Computed values

- MgMnTc2O6 [R3]: r²SCAN+U density 5.60 g/cm³, energy above competing phases 15 meV/atom